DFT results

| Crystal | System | Functional | Shortest bond from adsorbate Rh to surface Rh [Å] | Shortest bond from adsorbate C to surface Rh [Å] | Shortest bond from adsorbate O to surface Rh [Å] | Rh-C bond length within the adsorbate [Å] | Longest C-O bond length within the adsorbate [Å] | Longest Rh-O bond length within the adsorbate [Å] |
|---|---|---|---|---|---|---|---|---|
| Rh(hfac)(CO)2 adsorbed on Rh(111) precovered with 2.5 I per nm² | 1.57 nm² cell, hfac: hexafluoroacetylacetonate | rev-vdW-DF2 | 2.50 | 1.98 | 2.33 | 2.01 | 1.35 | 2.14 |